Simulation summary

## NaHgB2C2 (P-3m1)
r²SCAN+rVV10 results
electronic DOS in a window of about ±0.2 eV centered on the Fermi energy: 0.252 states/eV per atom

## GeSn (No. 156), [0001] axis strained uniaxially by -2.4%
PBE+rVV10L results
electronic DOS in a window of about ±0.2 eV centered on the Fermi energy: 0.109 states/eV per atom

## Ge2IrNi (No. 31), +2% (001) biaxial strain
PBE results
electronic DOS in a window of about ±0.2 eV centered on the Fermi energy: 0.223 states/eV per atom

## Ge3Sn (No. 115), -2% (100) biaxial strain
LDA results
electronic DOS in a window of about ±0.2 eV centered on the Fermi energy: 0.055 states/eV per atom
energy relative to the unstrained structure: 8.296 meV per atom
average in-plane stress (tensile positive): -2.707 GPa

## CsSr4 (No. 166)
r2SCAN results
electronic DOS in a window of about ±0.2 eV centered on the Fermi energy: 1.347 states/eV per atom

## VNbCN (P4/mmm), +1.2% biaxial strain in the (001) plane
RPBE results
electronic DOS in a window of about ±0.2 eV centered on the Fermi energy: 0.591 states/eV per atom
average Fermi velocity: 5.110 10⁵ m/s

## In4S3Te3 (No. 12), +1% (100) biaxial strain
rVV10 results
electronic DOS in a window of about ±0.2 eV centered on the Fermi energy: 0.210 states/eV per atom
energy relative to the unstrained structure: 1.283 meV per atom
average in-plane stress (tensile positive): 0.644 GPa

## Co2NiSi6 (No. 139)
PBEsol results
electronic DOS in a window of about ±0.2 eV centered on the Fermi energy: 0.242 states/eV per atom